Simulation summary

1. tetragonal zircon bismuth vanadate: DD-r²SCANH with spin-orbit coupling DD-r²SCANH Eg(min. direct) − Eg(fundamental) 0.00 eV
2. lead titanium tin oxide PbTi2SnO6 (Amm2): r2SCAN meta-GGA bulk modulus B 75 GPa
3. Cd16MgS8Se16Zn7 (Pm): HSEsol heat of formation -0.81 eV per atom
4. Hf3Zr3N (Fd-3m): r2SCAN meta-GGA magnetization M 0.27 μB/atom